{"compound": "free-standing Hf0.5Zr0.5O2 slab (parent phase: polar orthorhombic Pca21, orientation: (110), cation layers: 8)", "system": "P_s along c, interleaved Hf and Zr atomic layers, double-sided NH3 adsorption, 3 per side per 37 Å² cell", "method": "r2SCAN+rVV10", "remark": "not checked against measurements; some molecules are loosely bound and turn easily; sensitive to the arrangement of H; the k-mesh can miss a band edge", "two-surface average ionization energy (IE) [eV]": 5.25, "E_vac − E_CBM averaged over both faces [eV]": 0.83, "calculated band-gap energy (counting any surface states) [eV]": 4.42}
{"compound": "diamond-cubic Ge", "space_group": "Fd-3m", "system": "vacancy of Ge, net spin 0 μB at charge 0 and 1 μB at charge -1", "method": "HISS", "remark": "the spin is unsure; such barriers missed their lab check, and real ones can be far lower", "nonradiative electron capture barrier in the Marcus approximation, charge state 0 before capture [eV]": 1.07, "hole capture barrier from Marcus theory (initial charge state -1) [eV]": 0.14}
{"compound": "vacancy-compensated Ga-doped Pca2₁ ZrO2, Ga on 6.25% of cation sites and vacancies on 1.56% of O sites", "system": "(111) film, +1% biaxial strain, one Zr30Ga2O63 SQS", "method": "LDA", "remark": "not checked against measurements", "average clamped static dielectric constant": 28.4, "static relative permittivity ε_r along the film normal at constant strain": 30.1, "⟨ε_∞⟩": 5.42, "ε_11^S (static, a = long axis)": 21.6, "b-axis static k value at fixed strain": 28.3, "low-frequency dielectric constant along [001], the polar axis, at constant strain": 35.2}
{"compound": "low-density non-crystalline InGaZnO4 (mass density 5.53 g/cm³)", "system": "In atom (bonded to 5 O; to 6 O without the defect; 2.52 Å from the defect) at interstitial H (charge -1; as a hydroxyl; nearest metals Zn at 2.4 Å, In at 2.5 Å, In at 2.5 Å, In at 2.6 Å and Ga at 2.9 Å)", "method": "LAK on r2SCAN geometries", "remark": "such values missed their lab check, which had only other elements; a learned potential made the glass; it may ionize in a larger cell; metals trap two of the electrons, and in HSE06 such forms are almost never as stable as charge +1", "C_Q(¹¹⁵In) [MHz]": 280}
{"compound": "beta-Ga2O3", "space_group": "C2/m", "system": "Au on Ga's site, charge +2, on the Ga site with 6 O at 1.94 to 2.07 Å, atom: O with 2 Ga at 1.89 to 2.01 Å and 1 Au at 2.00 Å, 2.0 Å from the defect", "method": "HSE06 ΔSCF on r2SCAN geometries", "remark": "such values missed their lab check; less sure, as charge may have moved towards the hole", "O 1s BE shift referenced to the same crystallographic site in the pristine host [eV]": 1.52, "O 1s XPS chemical shift vs. the mean of all oxygen sites in the defect-free crystal [eV]": 1.29}
{"compound": "Dy2O3 (dysprosium oxide)", "space_group": "Ia-3, no. 206", "system": "Zn_i", "method": "r2SCAN with HSE06 band edges", "remark": "a lower state may be missing", "ZPL energy for hole capture by the 0 charge state [eV]": 3.91, "structural relaxation energy after a defect of charge 0 captures a hole [eV]": 1.26, "average vibrational quantum for hole capture by a center of charge 0 [meV]": 50, "lower bound on the Huang–Rhys factor S for hole capture in charge state 0": 24.9, "crossing-point barrier for nonradiative multiphonon hole capture by the center in charge state 0 [eV]": 1.40, "emission linewidth at 300 K for hole capture by the 0 charge state [eV]": 0.68}
{"compound": "selenium substituting for molybdenum in a free-standing 2H Janus MoSSe single layer", "method": "rev-vdW-DF2", "remark": "such values missed their lab check", "(−1/−2) thermodynamic transition level above the valence band edge [eV]": 2.14, "(−1/−2) thermodynamic transition level below the conduction band edge [eV]": -0.53, "defect level ε(-1/-2) with respect to the vacuum level [eV]": -3.72}
{"compound": "Al:ZrO2 in the antipolar Pbca phase, 18.8 cation% Al, with compensating V_O on 4.69% of O sites", "system": "stress-free, Zr26Al6O61 SQS supercell, one configuration", "method": "LDA", "remark": "not checked against measurements", "shortest pseudocubic lattice parameter [angstrom]": 4.958, "intermediate pseudo-cubic cell parameter [angstrom]": 4.986, "longest pseudocubic axis [angstrom]": 5.106}
{"compound": "*SiHCH3 → *SiCH3 + *H over Cu(111)", "method": "RPBE//rev-vdW-DF2", "forward barrier E_a,fwd, referenced to the adsorbed reactant [eV]": 0.21}
{"compound": "La-doped wurtzite Al0.75Sc0.25N with La on 8.33% of cation sites", "system": "(0001) film, +2% biaxial strain, one Al32Sc12La4N48 SQS", "method": "r2SCAN+rVV10", "mean Bader charge on Al atoms [e]": 2.48, "mean Bader charge on La atoms [e]": 1.81, "mean Bader charge on Sc atoms [e]": 1.89, "mean Bader charge on N atoms [e]": -2.28}
{"compound": "gas-phase dissociative electron attachment e⁻ + Hf(vinyl)Cl3 → Hf(vinyl)Cl2⁻ + Cl", "method": "CCSD(T)//ωB97X-D3(BJ)", "remark": "not checked against measurements", "thermochemical threshold at 0 K [eV]": 3.84}
{"compound": "unimolecular gas-phase decomposition of SnCl3(OCH2CF3) to SnCl3 + OCH2CF3", "method": "B2GP-PLYP-D3(BJ)//ωB97X-D3(BJ)", "remark": "not checked against measurements", "bond dissociation energy D_0 [eV]": 3.19}
{"compound": "Re2Al intermetallic", "space_group": "I4/mmm, no. 139", "system": "off-center substitutional O at the Re site", "method": "PBEsol + defect scattering theory", "remark": "not checked against measurements", "Δρ_0,avg/c in the dilute limit [μΩ cm per at.%]": 32.6}
{"compound": "amorphous SiO2 surface with an OH density of 4.1 nm⁻²", "system": "Mo(CO)6 adsorbed on a full inhibitor layer of pivalic acid (bound by tBuCOOH + OH* → C5H9O2* + H2O; 2.8 per nm²), less one molecule per cell,, lateral cell area: 1.45 nm²", "method": "r2SCAN+rVV10", "remark": "one patch of a glass that a learned potential made; the slab has a lower form", "shortest adsorbate–surface O–H distance (O of the adsorbate, H of the surface) [angstrom]": 2.53, "vertical distance of the precursor's Mo above the undisturbed layer's highest heavy atom [angstrom]": -0.5, "adsorbate net charge from Bader analysis [e]": -0.02}
{"compound": "Si(111), with one H on each top Si atom", "system": "reaction Si-H* + Hf(NEtMe)4 → Si-Hf(NEtMe)3* + HNEtMe (ligand exchange on a hydrogen-ended surface), 1.15 nm² cell", "method": "r2SCAN+rVV10", "remark": "not checked against measurements", "overall reaction barrier, maximum energy rise from any state to a subsequent state, including product desorption [eV]": 0.76}
{"compound": "gadolinium-doped AlN, hexagonal BN-like polymorph with planarity enforced, 8.33% cation-site doping", "system": "Al44Gd4N48 SQS supercell, one configuration, coherent with wurtzite (0001) at -1% biaxial strain", "method": "r²SCAN", "remark": "not checked against measurements", "unit-cell dimension a [angstrom]": 3.141, "c [angstrom]": 4.666}
{"compound": "[TiF3(H2O)3]⁰(aq)", "system": "octahedral, spin multiplicity 2", "method": "B3LYP-D4/C-PCM with 12 explicit outer waters", "average Ti–F bond length [angstrom]": 1.925, "average titanium–water bond length [angstrom]": 2.179, "number of hydrogen bonds donated to outer-sphere water molecules": 6, "number of HOH···solute hydrogen bonds from the outer waters": 6}
{"compound": "H_i defect in amorphous In-Ga oxide, cation ratio In:Ga = 1:5", "system": "charge state -1, OH group bound to Ga (2.02 Å) and In (2.11 Å) through O, H···O distance to the next O 1.77 Å", "method": "r²SCAN", "remark": "a learned potential made the glass; this method's wavenumbers just missed their lab check", "O-H stretching frequency in the harmonic approximation [cm-1]": 3450, "O-H bond length [angstrom]": 0.979, "Bader charge on H [e]": 0.61}
{"compound": "Si vacancy with added 4 H near the interface of nitrided SiO2 on 4H-SiC(11-20)", "system": "2.2 Å into the 4H-SiC from interface 1", "method": "TASK", "remark": "one site in one model; one charge is only metastable; the same calculation in HSE06 missed its lab check", "ε(+2/+1) − E_VBM, 4H-SiC [eV]": -0.73, "ε(+2/0) − E_VBM, 4H-SiC [eV]": -0.84, "ε(+1/0) − E_VBM, 4H-SiC [eV]": -0.94}
{"compound": "aqueous ligand exchange reaction [Ge(OH)6]²⁻ + C2H4O2 → [Ge(C2H3O2)(OH)5]²⁻ + H2O", "system": "ligand, in any protonation state: acetate", "method": "ωB97M-V/SMD//B3LYP-D4 with 12 explicit outer waters plus a DLPNO-CCSD(T) correction found without them", "remark": "not checked against measurements, and ωB97M-V/SMD's mean absolute error on binding constants is 1.8 log units", "logarithm of the equilibrium constant (log_10 K) at 25 °C": 6.1}
{"compound": "an isolated pair of neutral Mn and Zn atoms", "system": "lowest electronic state found, relative to the separate atoms", "method": "scalar-relativistic MP2", "remark": "not checked against measurements", "potential energy of interaction with the atoms 0.25 Å apart [eV]": 8035.1, "potential energy of interaction with the atoms 0.3 Å apart [eV]": 5203.5, "potential energy of interaction with the atoms 0.35 Å apart [eV]": 3562.5, "potential energy of interaction with the atoms 0.4 Å apart [eV]": 2498.7, "potential energy of interaction with the atoms 0.45 Å apart [eV]": 1717.4, "potential energy of interaction with the atoms 0.5 Å apart [eV]": 1204.8}
{"compound": "monoclinic HfO2(001) sandwiched between Ti3AlC(001) electrodes", "system": "O atom (bonded to 2 Hf at 2.00 to 2.03 Å and 1 Ti at 2.15 Å; 2.9 Å from the defect's centre; 2.1 Å into the monoclinic HfO2(001) from the electrode's outer plane) at interstitial N (0.4 Å outside the electrode's outer plane) in a stack", "method": "r2SCAN ΔSCF", "remark": "atoms' shifts narrowly missed their lab check; one small model of the interface; the stack's own moments are left out; the oxide's binding energies are probably too high", "binding energy of the oxygen 1s core level from the Fermi energy, calibrated using one experimental line [eV]": 530.88}
{"compound": "Zr5Rh2In4", "space_group": "Pbam", "system": "r2SCAN structure, axes c < a < b", "method": "r²SCAN", "ballistic-limit conductance per cross-sectional area, current crossing the (001) plane [×10¹⁵ S/m²]": 0.365, "ballistic-limit conductance per cross-sectional area, current crossing the (100) plane [×10¹⁵ S/m²]": 0.117, "ballistic-limit conductance per cross-sectional area, current crossing the (010) plane [×10¹⁵ S/m²]": 0.0804, "ballistic-limit conductance per cross-sectional area, current crossing the (110) plane [×10¹⁵ S/m²]": 0.112, "ballistic-limit conductance per cross-sectional area, current crossing the (101) plane [×10¹⁵ S/m²]": 0.336, "ballistic-limit conductance per cross-sectional area, current crossing the (011) plane [×10¹⁵ S/m²]": 0.359}
{"compound": "Pd3Bi2Se2", "space_group": "C2/m", "system": "r2SCAN structure, axes c < b < a", "method": "r2SCAN + Boltzmann transport with a constant relaxation time", "remark": "this method missed its lab check on Hall coefficients for a constant mean free path; the mean Hall coefficient's sign depends on the scattering that is assumed", "direction-averaged initial slope dρ_H/dB of the ordinary Hall resistivity at 295 K (negative if electron-like) [×10⁻¹⁰ m³/C]": 3.12}
{"compound": "gas-phase protolysis Cu(acac)2 + HCOOH → Cu(HCOO)(acac) + Hacac", "system": "Hacac: acetylacetone (enol), acac: acetylacetonate", "method": "ωB97X-D3(BJ)", "reacting Cu-O bond length in reactant 1 [angstrom]": 1.92, "Cu–O Mayer bond order in the first reactant (reacting bond)": 1.16, "Hirshfeld charge q_Cu in reactant 1 [e]": 0.65, "reacting H-O bond distance in reactant 2 [angstrom]": 0.97, "MBO of the reacting H–O bond in reactant 2": 0.95}
{"compound": "Pd2Si (palladium silicide)", "space_group": "P-62m, no. 189", "system": "random vacancies on the Pd sublattice, 12.2 defects per 100 lattice sites, i.e. 18% of the Pd sublattice", "method": "PBEsol", "remark": "a cell changed shape, which a film might not allow", "typical spacing from one silicon atom to the closest other silicon atom [angstrom]": 3.09, "typical separation of Si from its nearest Pd neighbour [angstrom]": 2.38, "typical spacing from one palladium atom to the closest other palladium atom [angstrom]": 2.76}
{"compound": "Mo(110) (clean surface)", "system": "reaction Mo(NtBu)2(NMe2)2 → Mo(NtBu)2(NMe2)* + NMe2* (Mo(NtBu)2(NMe2)2 = bis(tert-butylimido)bis(dimethylamido)molybdenum) at a full inhibitor layer of aniline (bound by aniline → C6H6N* + ½ H2; 2.6 per nm²), lateral cell area: 1.54 nm²", "method": "r2SCAN+rVV10", "remark": "not checked against measurements; from a constrained structure, not a true saddle", "ΔE‡ relative to the separated reactants [eV]": 2.62, "activation energy from the adsorbed state [eV]": 3.57, "inhibitor-induced shift in transition-state energy (inhibited minus uninhibited surface, each at its best site) [eV]": 7.28}
{"compound": "HCN on Si-terminated hexagonal MoSi2(10-11)", "method": "r2SCAN+rVV10//rev-vdW-DF2", "remark": "the same calculation in rev-vdW-DF2 missed its lab check", "adsorption energy, with more negative values meaning stronger binding [eV]": -2.28, "energy of formation from CH4(g), NH3(g) and H2(g) [eV]": 1.30}
{"compound": "BPSG (Si28B6P4O75 model, Si:B:P = 14:3:2)", "system": "one triplet O2 molecule, at one cell's bottleneck, in a ring of 4 Si, 1 B, 2 P and 7 O atoms, centred 1.82 Å from the nearest atom of the undisturbed glass, closest contact O to O 2.43 Å", "method": "PBE0-D3(BJ) on r2SCAN+rVV10 geometries", "remark": "not checked against measurements; the glass is a bond-switching model; the search can miss sites where the gas takes an electron or reacts", "permeation activation energy E_P (maximum along the most favorable pathway through the glass, measured from the free gas) [eV]": 1.31, "migration energy E_m (deepest site to the peak of the lowest-barrier path across the glass) [eV]": 1.52}
{"compound": "amorphous InGaZnO_x (In/Ga/Zn molar ratio 3/1/1)", "system": "In atom (bonded to 5 O; 2.90 Å from the defect) at interstitial H (charge +1; as a hydroxyl; nearest metals In at 2.6 Å, In at 2.7 Å, Zn at 2.9 Å, In at 2.9 Å and In at 3.1 Å)", "method": "r²SCAN", "remark": "not checked against measurements; a learned potential made the glass; without the cell's charged background, about 0.2 eV higher per unit of positive charge; with the core hole its sign may differ", "initial-state chemical shift of the In 1s binding energy from its mean in the defect-free film [eV]": 0.07, "initial-state contribution to the In 1s binding energy shift, referenced to the same atom with no defect present [eV]": -0.03}
{"compound": "H-passivated 4H-SiC(000-1)", "system": "reaction NH3(g) + H* → NH2* + H2(g) (exchange with a surface group; the two bonds swap partners) at a surface C atom, 0.98 nm² slab cell", "method": "rev-vdW-DF2//r2SCAN+rVV10", "remark": "not checked against measurements", "binding energy before reaction (negative if bound) [eV]": -0.13, "overall reaction energy, from separated reactants to separated products [eV]": 1.09, "reaction energy from separated reactants to adsorbed products, before desorption [eV]": 1.04, "desorption energy of the gaseous product [eV]": 0.05}
{"compound": "gas-phase reaction of TaF5 with (CH3)2NNH2 to form Ta(CH3N(CH3)NH)F4 by proton transfer and HF elimination", "method": "ωB97M-V//ωB97X-D3(BJ)", "remark": "this method missed its lab check on activation energies; the saddle lies below the separated products", "singlet TS enthalpy relative to isolated reactants (T = 298 K) [kJ/mol]": -2.6}